According to r²SCAN, rhombohedral In2Ga3N4Sb (R3m, No. 160) has an energy of formation of -0.10 eV/atom.